DFT results

1. YSc5Ga6 (Immm, orthorhombic): r2SCAN unscreened plasma energy of free electrons 3.77 eV, least unscreened plasma energy over polarisations 3.71 eV, lowest plasmon 14.24 eV, plasmonic quality −ε1/ε2 at 633 nm 0.02, sunlight absorbed by an opaque piece 41 %, daylight through a 10 nm film 18 %
2. Cu3InSe4 (I-42m): r2SCAN unscreened plasma energy of free electrons 3.58 eV, least unscreened plasma energy over polarisations 3.44 eV, lowest plasmon 1.87 eV, width of clear window above plasmon 0.41 eV, sunlight absorbed by an opaque piece 54 %, daylight through a 10 nm film 85 %
3. V2Co9Pd (P4/mmm, tetragonal): r2SCAN unscreened plasma energy of free electrons 3.80 eV, least unscreened plasma energy over polarisations 3.34 eV, lowest plasmon 11.27 eV, plasmonic quality −ε1/ε2 at 633 nm 0.24, sunlight absorbed by an opaque piece 33 %, daylight through a 10 nm film 14 %
4. Mg6In5Sb (P2/m, monoclinic): r2SCAN unscreened plasma energy of free electrons 7.30 eV, least unscreened plasma energy over polarisations 6.83 eV, lowest plasmon 11.93 eV, plasmonic quality −ε1/ε2 at 633 nm 0.86, sunlight absorbed by an opaque piece 18 %, daylight through a 10 nm film 15 %
5. Sr3Ir2Sn4 (C2/m, monoclinic): r2SCAN unscreened plasma energy of free electrons 2.79 eV, least unscreened plasma energy over polarisations 2.15 eV, lowest plasmon 11.89 eV, sunlight absorbed by an opaque piece 52 %, daylight through a 10 nm film 33 %, width of hyperbolic range 0.00 eV
6. Sr2Pd4AuGe3 (P-4m2, tetragonal): r2SCAN unscreened plasma energy of free electrons 4.82 eV, least unscreened plasma energy over polarisations 3.42 eV, lowest plasmon 12.52 eV, plasmonic quality −ε1/ε2 at 633 nm 0.85, sunlight absorbed by an opaque piece 35 %, daylight through a 10 nm film 42 %
7. Ca2Zn2Ge (C2/m, monoclinic): r2SCAN unscreened plasma energy of free electrons 2.83 eV, least unscreened plasma energy over polarisations 1.92 eV, lowest plasmon 12.46 eV, sunlight absorbed by an opaque piece 47 %, daylight through a 10 nm film 27 %, width of hyperbolic range 0.00 eV
8. BaPt4Sn12 (Im-3): r2SCAN unscreened plasma energy of free electrons 3.19 eV, lowest plasmon 13.27 eV, sunlight absorbed by an opaque piece 36 %, daylight through a 10 nm film 21 %, mean interband ε2 from 800 to 2500 nm 58
9. D019 TiCo3: r2SCAN unscreened plasma energy of free electrons 4.21 eV, least unscreened plasma energy over polarisations 3.45 eV, lowest plasmon 12.20 eV, sunlight absorbed by an opaque piece 39 %, daylight through a 10 nm film 10 %, width of hyperbolic range 0.00 eV
10. CaAu2In (Fm-3m, cubic): r2SCAN unscreened plasma energy of free electrons 6.86 eV, lowest plasmon 3.67 eV, width of clear window above plasmon 0.00 eV, plasmonic quality −ε1/ε2 at 633 nm 3.0, sunlight absorbed by an opaque piece 17 %, daylight through a 10 nm film 40 %
11. Ca2Ni3 (Immm, orthorhombic): r2SCAN unscreened plasma energy of free electrons 3.37 eV, least unscreened plasma energy over polarisations 2.61 eV, lowest plasmon 6.55 eV, plasmonic quality −ε1/ε2 at 633 nm 0.08, sunlight absorbed by an opaque piece 44 %, daylight through a 10 nm film 30 %
12. Ta3W2Mo3 (Pmmm, orthorhombic): r2SCAN unscreened plasma energy of free electrons 7.33 eV, least unscreened plasma energy over polarisations 7.14 eV, lowest plasmon 10.61 eV, plasmonic quality −ε1/ε2 at 633 nm 0.17, sunlight absorbed by an opaque piece 35 %, daylight through a 10 nm film 21 %